formula, symmetry, case, functional, remark, result
Mg2PdH4, C2/c, -, r²SCAN, -, hole effective mass along [010] 0.66 m0; hole effective mass at 16° from the normal to the ab plane 0.82 m0; m_h* (16° from a) 1.2 m0
C7H18N2, Cmc21, -, r2SCAN+rVV10, -, ΔE(VB1–VB2) 0.05 eV
Cs2B12Br12, R-3, -, r2SCAN+rVV10, -, elastic constant C11 18.0 GPa; elastic constant C12 7.5 GPa; elastic constant C13 5.5 GPa; elastic constant C33 18.2 GPa; elastic constant C44 2.6 GPa; elastic constant C14 3.1 GPa
MgCo6Ga5, Immm, -, r²SCAN, "metallic, and in good metals electrons carry most of the heat", "bulk/shear modulus ratio 1.53; longitudinal acoustic velocity 5.73 km s⁻¹; transverse sound velocity 3.39 km s⁻¹; average sound velocity 3.75 km s⁻¹; Debye temperature 489 K; κ_ph,min 1.3 W/m-K"
Li3Nb4VO12, P1, -, r2SCAN+U, -, Nb 4d projected DOS at the Fermi level (states/eV per Nb atom) 0.84; V 3d projected DOS at the Fermi level (states/eV per V atom) 0.14; O 2p projected DOS at the Fermi level (states/eV per O atom) 0.045
HfV3Ga2N2, P3m1, -, r²SCAN, -, hafnium 5d occupation number per atom 2.8; DOS-weighted average of E − E_F over occupied Hf 5d states -3.21 eV; vanadium 3d occupation number per atom 3.7; DOS-weighted average of E − E_F over occupied V 3d states -2.43 eV; gallium 4s occupation number per atom 1.2; DOS-weighted average of E − E_F over occupied Ga 4s states -6.56 eV
ZnAlSb2, I-42d, -, r2SCAN+rVV10, -, zinc 3d occupation number per atom 10; DOS-weighted average of E − E_F over occupied Zn 3d states -6.85 eV; aluminum 3p occupation number per atom 1.9; antimony 5s occupation number per atom 1.6; DOS-weighted average of E − E_F over occupied Sb 5s states -8.94 eV; antimony 5p occupation number per atom 3.8
Hf3Ir3GaGe2, P-62m, -, r²SCAN, -, average Hf Bader charge 1.71 e; average Ir Bader charge -1.32 e; average Ga Bader charge 0.30 e; average Ge Bader charge -0.72 e
Sc8As3P3S, R-3m, -, r²SCAN, -, density of electronic states at ε_F 0.34 per eV per atom
Mn2PdPt, I4/mmm, -, r²SCAN, -, calculated bandgap energy 0.00 eV
SrMgZnSn2, P4/nmm, 119Sn nuclear gamma resonance (NGR) spectrum, r²SCAN, -, average isomer shift relative to CaSnO3 or SnO2 2.01 mm/s
TaW, Cmme, -, r²SCAN, -, ε_2^inter(0.5 eV) 58; ε_2^inter(0.75 eV) 35; ε_2^inter(1 eV) 24; ε_2^inter(1.25 eV) 22; ε_2^inter(1.5 eV) 23; ε_2^inter(2 eV) 21